- gaseous NbCl3(NCO), name: trichloro(isocyanato)niobium: ωB97M-V//ωB97X-D3(BJ) (remark: not checked against measurements) IP_ad 7.67 eV
- bare β-Si3N4(0001), Cl atom (bonded to Si, and to Si of the surface) of intact adsorbed SiMe3Cl, coverage 0.67 per nm²: r2SCAN on r2SCAN+rVV10 geometries (remark: the surface is metastable, as it has a lower form; at best metastable, as a reacted form is lower) ground-state Bader charge of Cl -0.76 e, final-state Bader charge of Cl, including the core-hole charge -0.06 e, extra electrons in the adsorbate's Bader volumes with the core hole relative to the ground state (overestimate of charge transfer) 0.19
- amorphous InGaZnO<sub>4</sub> (a-InGaZnO<sub>4</sub>), O atom (bonded to 2 In and 1 Ga at 1.80 to 2.39 Å), pristine, quenched model 3: LAK on r2SCAN geometries (remark: such values missed their lab check; a learned potential made the glass) NQCC C_Q for ¹⁷O 4.00 MHz
- In-Ga-Zn oxide (amorphous, 1:1:2 metal atomic ratio), O atom (bonded to 2 In and 2 Zn; 3.76 Å from the defect) at interstitial H (charge +1; as a hydroxyl; nearest metals Ga at 2.4 Å, Zn at 2.5 Å, Zn at 2.6 Å, Zn at 2.8 Å and Ga at 2.9 Å): r2SCAN (remark: such values missed their lab check; a learned potential made the glass) NQCC C_Q for ¹⁷O -1.91 MHz, quadrupolar asymmetry 0.81
- cubic BAs, point defect Co<sub>B</sub>, N↑ − N↓ equivalent to 2 μB at q = 0 and 3 μB at q = -1: DD-r2SCAN charge-state transition level (0/-) referenced to the VBM 0.41 eV, charge-state transition level (0/-) under the CBM 1.47 eV
- low-cristobalite SiO<sub>2</sub> (101) facet terminated by single silanols at 4.9/nm², C atom (bonded to 3 H and O; one of 4 alike) of intact adsorbed Hf(OMe)4, coverage = 0.61/nm2: HSE06 ΔSCF on r2SCAN+rVV10 geometries (remark: not checked against measurements) C 1s core-electron binding energy shift (ΔCEBE) from C bonded to 3 H and O in an isolated Hf(OMe)4 molecule -0.59 eV
- bare Ru(0001) surface, reaction HfCp(NMe2)3 → C11H22HfN3* + H* (by C-H scission; HfCp(NMe2)3 = (cyclopentadienyl)tris(dimethylamido)hafnium) at a full inhibitor layer of benzenethiol (bound by PhSH → C6H5* + S* + ½ H2; 1.9 per nm²), 1.57 nm² surface unit cell, gas-phase pressure of 10 Pa: transition-state theory on optB88-vdW//r2SCAN+rVV10 (remark: not checked against measurements; the inhibitors move aside, over an unknown barrier; with estimated vibrations) k<sub>B</sub> T² d ln k/dT for the reaction from the adsorbed state at 250 °C 1.45 eV, log10 of the rate constant from the adsorbed state in s⁻¹ at 250 °C -5.6, log10 of the reactive sticking coefficient at 250 °C -15.5
- O_i in a-In-Ga-Zn-O (In:Ga:Zn = 2:1:3), at a site where it rests at charge 0 as a peroxide ion, with O bonded to Zn at 2.01 Å, Zn at 2.01 Å, Zn at 2.05 Å, and O bonded to Zn at 1.92 Å, In at 2.20 Å: HISS (remark: a learned potential made the glass; not checked against measurements, and a related check on crystals missed; a single hole may be bound too weakly; one site in one model) charge-state transition level (0/-) under the CBM 0.74 eV, charge-state transition level (-/2-) under the CBM 1.72 eV, charge-state transition level (0/-) referenced to the VBM 2.41 eV, charge-state transition level (-/2-) referenced to the VBM 1.43 eV
- zinc-blende BP, point defect O<sub>P</sub>, defect charge -1, O in a relaxed off-site position, scattering by free carriers excluded, 1e20 defects per cm³: r2SCAN + T-matrix and Boltzmann transport (remark: this method missed its lab check on dopants that give free carriers) average phonon-defect relaxation rate 1/τ at 1.5 THz, force-constant change only 0.18 ns⁻¹, average phonon-defect relaxation rate 1/τ at 2 THz, force-constant change only 0.66 ns⁻¹, average phonon-defect relaxation rate 1/τ at 3 THz, force-constant change only 5.4 ns⁻¹, average phonon-defect relaxation rate 1/τ at 4 THz, force-constant change only 75 ns⁻¹, average phonon-defect relaxation rate 1/τ at 6 THz, force-constant change only 130 ns⁻¹, average phonon-defect relaxation rate 1/τ at 8 THz, force-constant change only 120 ns⁻¹
- o-phase Hf<sub>0.5</sub>Zr<sub>0.5</sub>O<sub>2</sub>(100) on an amorphous SiO<sub>2</sub> layer, Zr atom (bonded to 6 O at 2.00 to 2.73 Å; 1.8 Å from the defect's centre; 1.3 Å into the orthorhombic Hf0.5Zr0.5O2 from the interface) at an O vacancy (charge 0; 0.4 Å into the orthorhombic Hf0.5Zr0.5O2 from the interface) in a stack: r2SCAN ΔSCF on HSE06 geometries (remark: atoms' shifts narrowly missed their lab check; one small model of the interface; the alloy is an ordered stand-in) core-level Zr 3d binding-energy shift (relative to the mean line inside the orthorhombic Hf0.5Zr0.5O2 without the defect) -1.67 eV
- the gas-phase dissociative electron attachment e⁻ + SiBrI → SiBr + I⁻: r2SCAN-D4//ωB97X-D3(BJ) (remark: not checked against measurements) thermochemical onset at 0 K -0.08 eV
- otherwise H-covered 4H-SiC(000-1), reaction SiH2Cl2(g) → SiHCl2* + H* (dissociative adsorption) at two neighbouring top atoms (bare C and bare C), 0.98 nm² cell: RPBE//r2SCAN+rVV10 (remark: not checked against measurements) E<sub>ads</sub> before reaction (negative = bound) 0.17 eV, E<sub>rxn</sub> (product vs. separated reactants) -3.49 eV
- polar dissociation of an isolated CoBr(CO) molecule to CoBr⁻ and CO⁺ by electron impact: PBE0-D3(BJ)//ωB97X-D3(BJ) (remark: not checked against measurements; a ground state's spin is unsure) thermochemical onset at 0 K 14.40 eV
- CHC adsorbed on Si-terminated ZrSi2(021) (axes c < a < b): rev-vdW-DF2 adsorbate net charge from Bader charge analysis -2.16 e, ΔΦ (after minus before adsorption) at one adsorbate per 0.92 nm² -0.24 eV, highest harmonic wavenumber of the adsorbate 2986 cm-1
- zinc-blende SiGe [F-43m], interstitial H next to interstitial O, an ordered alloy, charge 0, spin 1/2, about Cs symmetry, nucleus: Ge with 3 Si at 2.38 to 2.39 Å and 1 O at 2.60 Å, with the most spin: HSE06 (remark: this charge is never the stable one) spin-up minus spin-down electron count in the atom's Voronoi cell 0.456 electrons, spin-up minus spin-down s occupation in the atom's PAW sphere 0.038 electrons, p-projected spin magnetization within the atom's PAW sphere 0.222 electrons
- C<sub>5</sub>H<sub>7</sub>O<sub>2</sub> monoanion in an aqueous medium, singlet; ligand, in any protonation state: acetylacetonate: B3LYP-D4/C-PCM with no outer waters ZPE 285.4 kJ mol⁻¹